According to SCAN, cubic Zr<sub>3</sub>TiO [Pm-3m, No. 221] has a density of states within about 0.2 eV of the Fermi level of 0.830 states/eV per atom. At the r²SCAN level, hexagonal Hf<sub>3</sub>Zr<sub>3</sub>Ge<sub>2</sub>Si [P-62m, No. 189] shows a formation energy of -0.70 eV per atom. At the r²SCAN level, tetragonal Ti<sub>4</sub>FeCu<sub>3</sub> [P4/mmm, No. 123] (remark: doubtful) shows a density of states within about 0.2 eV of the Fermi level of 0.812 states/eV per atom, a spin polarisation near the Fermi level of -4.34 %, a shear modulus (Hill average) of 43.23 GPa, a Young's modulus (Hill average) of 117.4 GPa, an elastic constant C11 of 179.5 GPa and an elastic constant C12 of 115.6 GPa. At the PBEsol+DMFT level, trigonal KNaMnCl<sub>6</sub> [P312, No. 149] (remark: doubtful: the run may have ended in a false, metastable or unconverged electronic or spin state) shows a theoretical band gap of 0.85 eV.